We ran r2SCAN+rVV10 on lead hydroxyiodide (P3m1) and found that its computed band gap is 2.98 eV.

We ran PBE on Nb₃Na₂B₁₄ (P6/mmm) and found that its ρ_calc is 4.53 g/cm³, its formation energy with respect to competing phases is 143 meV/atom, its cohesive energy per atom is 6.05 eV atom⁻¹ and its density of states at the Fermi level is 0.20 per eV per atom.

When Al₂LuLaO₆ (Pmc2₁) is calculated with r2SCAN, the ρ_calc is 7.33 g/cm³, the formation energy with respect to competing phases is 43 meV/atom and the cohesive energy per atom is 6.82 eV atom⁻¹.

We ran PBE on CsMoF4 (Pmna) and found that its ρ_calc is 4.33 g/cm³, its formation energy with respect to competing phases is 88 meV/atom and its cohesive energy per atom is 4.40 eV atom⁻¹.